formula, space group, theory, remark, result
Bi2Au3KRb2, "R-3m, No. 166", r2SCAN + SOC, -, spin-orbit-induced spin splitting in the valence band 0.00 meV; VB spin-splitting coefficient α 0.00 eV Å; spin splitting of the conduction band 0.00 meV; SOC-induced spin-splitting parameter α (conduction band) 0.00 eV Å
SrGa2P2, P21/c, DFT (r2SCAN), -, convex hull distance ΔE_hull 35 meV/atom; cohesive energy (E_coh) 3.62 eV/atom; density 4.26 g cm⁻³
Al3Ga8La3, "Immm, No. 71", DFT (r2SCAN), -, ε2^inter(3 eV) 18; ε2^inter(5 eV) 6.5
AlInZn2Zr2, "P-6m2, No. 187", DFT (r2SCAN), "metallic, and in good metals electrons carry most of the heat", Pugh ratio (K/G) 1.56; longitudinal elastic wave velocity (vl) 5.47 km s⁻¹; shear sound velocity 3.22 km s⁻¹; average acoustic velocity 3.56 km s⁻¹; ΘD 401 K; amorphous limit of the lattice thermal conductivity 0.95 W/mK